Simulation summary

We ran r2SCAN + T-matrix and Boltzmann transport on Fe at an interstitial site in B1 MgO (q = +3, S = 5/2, without phonon–carrier scattering, n_def = 1×10²⁰ cm⁻³) (remark: this method missed its lab check on dopants that give free carriers; the defect's scattering is probably a little low; leaves out scattering by the defect's spin or reorientation) and found that its lattice thermal conductivity at room temperature with defect scattering from force-constant changes only (defect mass neglected) is 30.7 W/m·K.
We ran binary-encounter-Bethe (BEB) theory on G0W0 levels//ωB97X-D3(BJ) on gaseous NO3 (name: the neutral radical of the nitrato ligand) (remark: not checked against measurements) and found that its 15 eV total electron ionisation (EI) cross-section is 0.182 Å², its 20 eV total electron ionisation (EI) cross-section is 1.00 Å², its 30 eV total electron ionisation (EI) cross-section is 2.74 Å², its 50 eV total electron ionisation (EI) cross-section is 4.66 Å², its 70 eV total electron ionisation (EI) cross-section is 5.44 Å² and its 100 eV total electron ionisation (EI) cross-section is 5.75 Å².
We ran r²SCAN on an In atom (bonded to 6 O; 3.97 Å from the defect) at interstitial H (charge +1; as a hydroxyl; nearest metals Zn at 2.5 Å, In at 2.6 Å, In at 2.6 Å, In at 3.0 Å and Zn at 3.2 Å) in amorphous oxide of In and Zn in the atomic ratio 5:1 (remark: not checked against measurements; a learned potential made the glass; without the cell's charged background, about 0.2 eV higher per unit of positive charge; with the core hole its sign may differ) and found that its In 1s binding energy shift in the initial-state approximation, relative to the In mean in the pristine film is -0.09 eV and its initial-state chemical shift of the In 1s XPS binding energy from the same atom's defect-free value is 0.01 eV.
When a Cl atom (bonded to Al of the surface) of intact adsorbed SiH3Cl on bare α-Al₂O₃ (0001) substrate (0.73 nm⁻² coverage) is calculated with HSE06 ΔSCF on r2SCAN+rVV10 geometries (remark: not checked against measurements; partly dissociated, with a bond stretched by over 18%; at best metastable, as a reacted form is lower; a bond of the surface opens), the Cl 2p3/2 core-level shift (CLS) from the line of Cl bound to Si in gas-phase SiH₃Cl is -1.83 eV.
We ran transition-state theory on ωB97M-V//r2SCAN+rVV10 on the ligand transfer F* + HBr → Br* + HF, which hands Br to a top Si atom (originally bonded to 3 N and 1 F) on β-Si₃N₄(0001) at a coverage of 6.0 F nm⁻² plus 6.0 NH nm⁻² (1.50 nm² surface cell) (remark: r2SCAN+rVV10 missed its lab check on barriers) and found that its base-10 logarithm of the forward rate per unoccupied site in s⁻¹, from the gas at 1 Torr, 150 °C is -21.8, its base-10 logarithm of the forward rate per unoccupied site in s⁻¹, from the gas at 1 Torr, 250 °C is -17.2, its base-10 logarithm of the forward rate per unoccupied site in s⁻¹, from the gas at 1 Torr, 350 °C is -14.0, its common logarithm of the elementary-step rate constant in s⁻¹ at 150 °C, referenced to the adsorbed state is -15.2, its common logarithm of the elementary-step rate constant in s⁻¹ at 250 °C, referenced to the adsorbed state is -10.1 and its common logarithm of the elementary-step rate constant in s⁻¹ at 350 °C, referenced to the adsorbed state is -6.7.
When copper at the coincidence-lattice interface of rhodium (111) with the nitrogen-terminated (0001) face of WC-type TaN (solute coverage 1 atom per 1.00 nm², 16:13 coincidence cell, 13.9° rotation, TaN strained 1.5% and 1.5%) is calculated with RPBE (remark: the same calculation in r2SCAN missed its lab check; an idealized interface, with no sites tried inside the TaN; the fracture surfaces are metastable), the Rice-Wang change in cleavage work per impurity atom (negative when embrittling), impurity left on the TaN side of the cleaved interface is 0.83 eV.
When the reaction Ru(Me-amd)2(CO)2* → Ru(CH3NC(CH3)NCH2)(Me-amd)(CO)2* + H* on Ru(0001) precovered with 12.6 Si per nm² (1.59 nm² cell, Me-amd: N,N'-dimethylacetamidinate) is calculated with RPBE//rev-vdW-DF2 (remark: the layer has a lower arrangement that the search missed; the surface itself rearranges; the search may have missed a lower arrangement of the layer), the transition-state energy referenced to the vapor-phase reactant is 0.83 eV.
We ran r²SCAN on an O atom (bonded to 3 Ga at 1.82 to 2.00 Å) (the 2nd highest in coupling of 3 such) in amorphous Ga₂O₃ (non-defective cell, melt-quench realization 8) (remark: such values missed their lab check; a learned potential made the glass) and found that its ¹⁷O C_Q is 4.81 MHz and its asymmetry parameter η of the electric field gradient tensor is 0.52.
We ran r2SCAN+rVV10//rev-vdW-DF2 on the reaction MoO2(acac)2* → MoO2(acac)* + acac* on Mo(110) precovered with 1.1 acac per nm² (1.75 nm² cell, acac: acetylacetonate) (remark: the same calculation in rev-vdW-DF2 missed its lab check on clean surfaces' barriers; the barrier may be far too high, as the path may not begin at the reactant's lowest pose; the search may have missed a lower arrangement of the layer) and found that its transition-state energy referenced to the vapor-phase reactant is -6.33 eV.
We ran r²SCAN on an H atom (neighbours In at 1.87 Å (which has 5 O), In at 2.04 Å (4 O); nearest O at 2.60 and 2.70 Å; H at 2.28 Å) at an O vacancy holding two H (charge 0; as two H on metals; the missing O was bonded to 4 In; nearest metals In at 2.1 Å, In at 2.2 Å, In at 2.3 Å, In at 2.4 Å and Ga at 3.2 Å) in amorphous indium gallium zinc oxide with an atomic ratio of In:Ga:Zn = 4:1:1 (remark: such values missed their lab check, which had only other elements; a learned potential made the glass) and found that its ²H quadrupole coupling constant C_Q is 0.057 MHz and its asymmetry parameter η of the electric field gradient tensor is 0.07.
We ran HSE06+D3(BJ) on substitutional W on the Hf site near the interface of amorphous HfO₂ on monolayer WS₂ (2.2 Å into the amorphous HfO2 from interface 1, at a site bonded to 7 O, Fermi level at the VBM of monolayer WS2, against bcc W and hcp Hf) (remark: one site in one model; not converged with the cell's size; its depth differs with its charge; a hybrid's energy for a metal is a doubtful reference; not checked against measurements) and found that its E^f (q = +2) is 2.27 eV and its E^f (q = +1) is 4.03 eV.
We ran LAK on r2SCAN geometries on an O atom (bonded to 4 In; 3.48 Å from the defect) at interstitial H (charge -1; as H on metal; nearest metals In at 1.8 Å, In at 1.9 Å, In at 2.9 Å, In at 3.0 Å and Ga at 3.7 Å) in amorphous In-Ga oxide (In:Ga = 2:1) (remark: such values missed their lab check; a learned potential made the glass; usually not the lowest form at this charge) and found that its ¹⁷O C_Q is 1.53 MHz.
We ran LAK on r2SCAN geometries on an O atom (bonded to 2 Ga; 3.30 Å from the defect) at an O vacancy holding one H (charge -1; as H on metal; the missing O was bonded to 2 In, 1 Ga and 1 Zn; nearest metals In at 1.7 Å, Zn at 2.2 Å, Ga at 2.3 Å, In at 3.1 Å and Ga at 3.4 Å) in amorphous indium gallium zinc oxide with an atomic ratio of In:Ga:Zn = 2:3:1 (remark: such values missed their lab check; a learned potential made the glass; it may ionize in a larger cell; metals trap two of the electrons, and in HSE06 such forms are almost never as stable as charge +1) and found that its ¹⁷O C_Q is -5.01 MHz.
We ran GGA-PBEsol on the band of the antisymmetric Mo-Cl stretch of Cl bonded to Mo (one mode per cell) at the reacting site after the step O-MoCl4* + H2S → O-MoCl3(SH)* + HCl (earlier: MoCl5 binds at O-H and loses Cl as HCl) on low-cristobalite SiO₂(101) (single-silanol coverage: 4.9 nm⁻²) (cell area 1.6 nm²) (remark: such values missed their lab check in r2SCAN+rVV10; the product may have lower forms; less sure, as it couples to atoms that were held) and found that its vibrational frequency in the harmonic approximation is 379 1/cm.
When the reaction Al(EtCp)(CH3)2* → Al(CH3)2* + (EtCp)* on Al-terminated Ni2Al3(10-11) is calculated with r2SCAN+rVV10//rev-vdW-DF2 (remark: the same calculation in rev-vdW-DF2 missed its lab check; an adsorbate's ring lies on the surface, and has nearly left its metal), the energy barrier for the surface reaction from the adsorbed initial state is 0.02 eV.
When the reaction La-O + H2S → La-SH + H-O of one molecule with one La-O bond in amorphous La2Si2O7 (lowest found in a search over such bonds) is calculated with r2SCAN+rVV10 (remark: this method missed its lab check on reaction energies; a learned potential made the glass; the search is unsure in glasses with a metal; the attacked bond doesn't fully break), the energy change on reaction, starting from the free gas and the gas-free glass (negative when favoured) is -1.21 eV.
We ran rev-vdW-DF2//r2SCAN+rVV10 on hexafluoroacetylacetone (enol) adsorbed on Ge(100)-(2×1), with one OH and one H on each dimer, and every OH on the same side of the row (intact molecule, surface coverage 0.78 nm^-2) (remark: not checked against measurements; at best metastable, as a reacted form is lower in r2SCAN+rVV10) and found that its adsorption energy E_ads (negative = exothermic) is -0.61 eV.
We ran ωB97M-V//ωB97X-D3(BJ) on the gas-phase ligand exchange Hf(N(CH3)2)3Cp + SiH2Cl2 → Hf(N(CH3)2)2CpCl + SiH2ClN(CH3)2 and found that its Eckart tunnelling factor κ at 100 °C for the highest TS is 1, its Eckart tunnelling factor κ at 200 °C for the highest TS is 1, its Eckart tunnelling factor κ at 300 °C for the highest TS is 1 and its Eckart tunnelling factor κ at 400 °C for the highest TS is 1.
We ran HISS on N at an interstitial site in bixbyite In₂O₃ (spin-polarized, total moment 1 μB at charge state +2 and 2 μB at charge state +1) (remark: one vibration describes it poorly; from an extrapolated curve; such values missed their lab check) and found that its dimensionless Huang–Rhys coupling constant S for the defect relaxing in charge state +1 from its charge +2 geometry is 66.
When a Cl atom (bonded to Mo) of intact adsorbed MoCl5 on adsorbate-free CoSi₂(111) cut to expose an intact Si-Co-Si sandwich layer (0.91 nm⁻² coverage) is calculated with PBEsol ΔSCF on r2SCAN+rVV10 geometries (remark: its lab check passed, but had no case like this; at best metastable, as a reacted form is lower; a charge-transfer final state, so the main line may lie higher), the Cl 2p3/2 core-level binding energy (CLBE, Fermi-level reference, aligned to one measured peak) is 197.36 eV.
When a Cr-for-In substitution in cubic AsIn in F4̄3m (q = +1, S = 2/2, without phonon–carrier scattering, n_def = 1×10²⁰ cm⁻³) is calculated with PBEsol (partly with r2SCAN force constants) + T-matrix and Boltzmann transport (remark: the same calculation in r2SCAN missed its lab check on dopants that give free carriers; the defect's scattering is probably a little low; leaves out scattering by the defect's spin or reorientation; the host's gap nearly or wholly closes in this functional; sensitive to a small gap between the defect's levels), the defect contribution to the mean phonon scattering rate at 0.5 THz is 0.17 ns⁻¹, the defect contribution to the mean phonon scattering rate at 1 THz is 5.4 ns⁻¹, the defect contribution to the mean phonon scattering rate at 1.5 THz is 41 ns⁻¹ and the defect contribution to the mean phonon scattering rate at 2 THz is 67 ns⁻¹.
We ran LDA on r2SCAN+rVV10 geometries on FE Hf₀.₅Zr₀.₅O₂(001) (Pca2_1) between Si-terminated CoSi₂(001) plates with no voltage across them (8 cation planes thick, ordered alloy, fluorite-type CoSi2 strained to fit the film, abrupt single-domain model, polarization counted from cubic fluorite, with 1/2 O removed and 1/2 F added for each outermost cation at its top interface, polarized toward the top interface) (remark: not checked against measurements; the electrode is strained by up to 5.1%; includes any change in the interface's reconstruction) and found that its energy change from the stoichiometric interface (relative to O2 and F2 at 0 K, uncorrected) is 0.47 eV per O replaced.
We ran r²SCAN on Hf₀.₅Zr₀.₅O₂ (polar orthorhombic, No. 29) doped with Sc on 6.25% of cation sites and Cl on 3.12% of anion sites (fully relaxed, single Hf₁₅Zr₁₅Sc₂O₆₂Cl₂ SQS) (remark: not checked against measurements) and found that its tr(ε_∞)/3 is 4.91.
When Zn replacing Al near the interface of an amorphous Al₂O₃ layer on amorphous InGaZn₄O₇ (0.9 Å into the amorphous Al2O3 from interface 2, at a site bonded to 5 O, Fermi level at the VBM of amorphous InGaZn4O7, against hcp Zn and fcc Al) is calculated with HSE (remark: one site in one model; not converged with the cell's size; a hybrid's energy for a metal is a doubtful reference; not checked against measurements), the E^f (q = +1) is 4.80 eV and the E^f (q = -1) is 6.57 eV.
When an O atom (bonded to 3 Ga; 3.24 Å from the defect) at interstitial H (charge -1; as H on metal; nearest metals Ga at 1.5 Å, Ga at 2.7 Å, Ga at 2.8 Å, Ga at 3.2 Å and Zn at 3.4 Å) in amorphous Ga-Zn oxide (Ga:Zn = 5:1) is calculated with r²SCAN (remark: not checked against measurements; a learned potential made the glass; usually not the lowest form at this charge; without the cell's charged background, about 0.2 eV higher per unit of positive charge; with the core hole its sign may differ), the O 1s binding energy shift in the initial-state approximation, relative to the O mean in the pristine film is 0.09 eV and the initial-state chemical shift of the O 1s XPS binding energy from the same atom's defect-free value is 0.07 eV.
We ran r2SCAN-D4/SMD//B3LYP-D4 on the SiH₂(GeH₃)-GeH₃ + Br₂ reaction in water (Si–Ge bond oxidation, cluster model of SiGe) (3 additional explicit water molecules, 1 M etchant, single-step oxidation) (remark: this method missed its lab check; ωB97M-V's barriers for Ge and SiGe are far above those from measured etch rates) and found that its largest free energy barrier at 25 °C measured from the reactants or any preceding minimum is 65.2 kJ/mol and its log10 of the Eyring rate constant per bond (s⁻¹) at 25 °C and 1 M etchant is 1.4.
We ran rev-vdW-DF2 on a CH₃O adlayer on the Al/Cu-terminated (101) surface of θ-CuAl₂ (surface cell area 1.41 nm²) (remark: not checked against measurements; the surface itself rearranges) and found that its adlayer formation energy per adsorbate at 4.3 nm⁻², from CH₄(g), H₂O(g) and H₂(g) is -0.24 eV, its adlayer formation energy per adsorbate at 5.7 nm⁻², from CH₄(g), H₂O(g) and H₂(g) is -0.17 eV and its adlayer formation energy per adsorbate at 8.5 nm⁻², from CH₄(g), H₂O(g) and H₂(g) is -0.05 eV.
When the reaction Ni(CH2CHCH2)(Cp)* → Ni(cyclo[CCHCHCHCH])(CH2CHCH2)* + H* on Ni-terminated δ-Ni2Si(100) (axes b < a < c) precovered with 1.9 CH2CHCH2 per nm² (1.05 nm² cell) is calculated with harmonic transition-state theory on rev-vdW-DF2 (remark: this method missed its lab check on clean surfaces' barriers; the barrier may be too high, as the path starts above the reactants' lowest state; may be too fast, as any rise to the separated fragments isn't counted), the log10 of the reactive uptake coefficient at 300 °C, excluding site blocking by the layer is 0.0.
When wurtzite GaN with Mg on 16.7% of the cation sites and Ti on 16.7% of the cation sites ((0001) film at +2% biaxial strain, one quasi-random Ga32Mg8Ti8N48 cell, uniform polarization reversal through the layered hexagonal structure) is calculated with LDA (remark: the same calculation in r2SCAN+rVV10 missed its lab check; real films switch at far lower fields), the intrinsic E_c from the steepest slope of the path (forward) is 20.6 MV/cm and the intrinsic E_c from the steepest slope of the path (backward) is 20.8 MV/cm.
We ran r2SCAN with a full core hole on an O atom (neighbours In at 2.07 Å (which has 5 O), In at 2.21 Å (6 O), In at 2.26 Å (6 O), In at 2.51 Å (5 O); 2.67 Å from the defect) at an O vacancy (charge 0; the missing O was bonded to 4 In; nearest metals In at 1.4 Å, In at 2.0 Å, In at 2.4 Å, In at 2.5 Å and Zn at 3.3 Å) in amorphous In-Zn oxide (In:Zn = 1:1) (1 eV broadening, energy scale calibrated to ZnO's measured peak) (remark: not checked against measurements; a learned potential made the glass) and found that its O K-edge absorption cross section at the 1st of 4 peaks is 0.81 Mb, its oxygen K-edge photoabsorption cross section at peak 2 of 4 is 0.77 Mb, its maximum cross-section of the 3rd of 4 peaks in the O K-edge absorption spectrum is 0.79 Mb and its σ_abs at the 4th of 4 O K-edge maxima is 0.39 Mb.
We ran RPBE on r2SCAN geometries on Ni migration by the vacancy mechanism in RhSi in Pnma (on Rh's site, paired with a vacancy of Rh, axes b < a < c) (remark: not checked against measurements; activation energies built on it missed their lab check) and found that its energy barrier for migration parallel to [010] is 2.52 eV, its in-plane (001) migration barrier, upper bound is 2.88 eV, its upper bound on the migration barrier for three-dimensional diffusion is 3.04 eV and its highest transition-state energy among the impurity hops, referenced to the ground-state impurity–vacancy complex is 2.52 eV.
When a kink in the B step (close-packed, with a triangular microfacet) on the (111) surface of Ni in Fm-3m (unreconstructed, from the vicinal (13 15 7) surface with kinks 8.6 Å apart and terraces 7.1 Å wide, mean over the Ni atoms with 9 neighbours within 2.94 Å) is calculated with GGA-PBEsol, the z − z_bulk (z along the outward normal of the vicinal surface) is -0.02 Å, the average bond length change relative to bulk is -0.7 %, the occupied d-band center relative to the Fermi level is -1.84 eV and the local magnetic moment is 0.69 Bohr magnetons.